{"formula": "Ga1 In3 Se3 Te1", "case": "2D form", "xc": "vdW-DF-cx", "remark": "doubtful: it includes the strain energy of another functional's geometry", "ΔE_mix vs. isostructural 2D In3GaSe4 and 2D In3GaTe4 [meV/atom]": 8.894}